{"compound": "Hf1 Mg4 Zn5", "space_group": "P4/mmm", "method": "DFT-r2SCAN", "NN Mg–Zn separation [angstrom]": 2.80, "NN Hf–Zn separation [angstrom]": 2.86}